Computed values

alpha-cristobalite silicon dioxide (space group P4_12_12, #92), (100) slab, 5.0 Å thick film
functional: GGA-PBE
remark: doubtful: it includes the strain energy of another functional's geometry
surface energy: 0.63 J m⁻²
experiment: SiO2 (amorphous): mean surface energy 0.27 J/m² (surface enthalpy)

orthorhombic magnesium iron fluoride (MgFeF4) (space group Cmmm, #65), (100) slab, 10.0 Å thick film
functional: WC
remark: doubtful: it includes the strain energy of another functional's geometry
surface energy: 0.78 J m⁻²

orthorhombic Pb2TeSe (space group Pmc2_1, #26), (110) slab, 9.6 Å thick film
functional: DFT-LDA
remark: doubtful: it includes the strain energy of another functional's geometry
surface energy: 0.27 J m⁻²

CoNiSi2 (space group Pmc21), (010) surface, 11.5 Å film
functional: rev-vdW-DF2
remark: doubtful: it includes the strain energy of another functional's geometry
surface energy: 3.27 J m⁻²

rhombohedral potassium mercury phosphide (K4HgP2) (space group R-3m, #166), (11-20) slab, 8.4 Å thick film
functional: PET-OMat-S (machine-learned potential)
surface energy: 0.26 J m⁻²

AuCu3-type LaPb3, (111) slab, 11.5 Å thick film
functional: GGA-PBE
surface energy: 0.47 J m⁻²

NaLaAg2Zn2 (space group Cm), (010) surface, 9.3 Å film
functional: GGA-PBEsol
surface energy: 0.90 J m⁻²

InGaNAs (space group R3m), (11-20) surface, 3.6 Å film
functional: DFT-LDA
remark: doubtful: it includes the strain energy of another functional's geometry
surface energy: 0.14 J m⁻²

TiCoSi (space group P-62m), (10-10) surface, 20.6 Å film
functional: GGA-PBEsol
surface energy: 3.11 J m⁻²

chalcopyrite CuInSe2 (space group I-42d), (110) surface, 8.3 Å film
functional: PET-OMat-S (machine-learned potential)
surface energy: 0.32 J m⁻²

Mg3Cd (space group P63/mmc), (0001) surface, 10.2 Å film
functional: MACE-MPA-0 (machine-learned potential)
surface energy: 0.56 J m⁻²

rhombohedral yttrium scandium aluminum nitride (Y2ScAlN4) (space group R-3m, #166), (11-20) slab, 6.6 Å thick film
functional: SevenNet-0 (machine-learned potential)
surface energy: 1.49 J m⁻²

tetragonal yttrium scandium indium nitride (YScInN3) (space group I4mm, #107), (110) slab, 7.0 Å thick film
functional: GGA-PBEsol
surface energy: 1.00 J m⁻²

Ta2VN3 (space group P-62m), (10-11) surface, 4.8 Å film
functional: DFT-LDA
remark: doubtful: it includes the strain energy of another functional's geometry
surface energy: 2.76 J m⁻²

wulfenite (lead(II) molybdate) (space group I4_1/a, #88), (001) slab, 12.3 Å thick film
functional: r2SCAN+rVV10
surface energy: 0.47 J m⁻²

SnBi (space group I-4m2), (100) surface, 9.3 Å film
functional: r2SCAN meta-GGA
remark: doubtful: it includes the strain energy of another functional's geometry
surface energy: 0.35 J m⁻²

hexagonal intermetallic ThRhAl (space group P-62m, #189), (10-10) slab, 12.3 Å thick film
functional: GGA-PBEsol
surface energy: 1.66 J m⁻²

orthorhombic zirconium diphosphide (space group Pnma, #62), (010) slab, 7.0 Å thick film
functional: DFT-LDA
remark: doubtful: it includes the strain energy of another functional's geometry
surface energy: 1.75 J m⁻²

orthorhombic SnGeO4 (space group Cmmm, #65), (010) slab, 13.1 Å thick film
functional: r2SCAN meta-GGA
remark: doubtful: it includes the strain energy of another functional's geometry
surface energy: 1.29 J m⁻²

orthorhombic intermetallic CaBi2 (space group Cmcm, #63), (001) slab, 6.8 Å thick film
functional: GGA-PBEsol
surface energy: 0.72 J m⁻²

B1 yttrium mononitride, (001) slab, 12.3 Å thick film
functional: PW91
remark: doubtful: it includes the strain energy of another functional's geometry
surface energy: 0.99 J m⁻²

trigonal scandium indium aluminum nitride (ScInAl2N4) (space group P3m1, #156), (11-20) slab, 5.0 Å thick film
functional: PET-OMat-S+D3(BJ) (machine-learned potential)
surface energy: 1.89 J m⁻²

hexagonal tantalum monoarsenide (space group P-6m2, #187), (11-20) slab, 11.8 Å thick film
functional: PET-OMat-S (machine-learned potential)
surface energy: 1.75 J m⁻²

rock-salt niobium(IV) carbide, (001) slab, 17.9 Å thick film
functional: DFT-LDA
remark: doubtful: it includes the strain energy of another functional's geometry
surface energy: 1.85 J m⁻²
experiment: NbC (Fm-3m): mean surface energy 2.35 J/m²